When SiHMe3 adsorbed on bare Cu2O(111) (molecularly adsorbed at 0.81 per nm²) is calculated with r2SCAN+rVV10 (remark: at best metastable, as a reacted form is lower in r2SCAN+rVV10), the min. d(Si–Cu), adsorbate Si to surface Cu is 2.75 Å, the min. d(H–Cu), adsorbate H to surface Cu is 1.56 Å, the maximum change in Si–H bond length upon adsorption is 0.078 Å and the maximum change in Si–C bond length upon adsorption is -0.010 Å.